DFT (r2SCAN) gives a Si dangling bond back-bonded to three Si atoms near the HfO$_{2}$/Si(001) interface (0.7 Å into the Si from interface 2, the lower (001) face of Si against HfO2, total charge 0, reaction: among the atoms of Si-H + HCl, a step that breaks Si-H, O-H and Hf-Cl and forms Si-Cl, Hf-Cl, Hf-H and H-H) (remark: one path at one site in one model; not checked against measurements) a ΔE$_{IS}$ relative to a lone neutral passivated DB and HCl gas of -0.34 eV and an energy of the reaction end point, taking the isolated charge-neutral passivated site plus HCl(g) as zero of -0.50 eV.